First-principles data

(110) ZnF₂ surface, ligand transfer F* + Zn(CH3)2 → CH3* + ZnF(CH3), which hands CH3 to a top Zn atom (originally bonded to 5 F), A = 1.65 nm² per surface cell
functional: HSE06-D3(BJ)//r2SCAN+rVV10
remark: not checked against measurements
initial-state adsorption energy E_ads (negative values indicate binding): -0.73 eV
reaction energy from the separated reactants to the separated products: 1.13 eV
reaction energy to the adsorbed products, referenced to the separated reactants, excluding desorption: -0.61 eV
desorption energy of the gaseous reaction product: 1.74 eV
E_rxn for the most stable form of the surface found, isolated reactants to isolated products: 0.85 eV